cubic SrMgHfTiO$_{6}$ [F-43m], at 4 GPa by DFT-PBEsol -> theoretical energy gap 1.73 eV
tetragonal PbCdF$_{4}$ [P4/mmm], uniaxial strain ε = +3% along [110] by HSE06@PBE -> theoretical energy gap 4.30 eV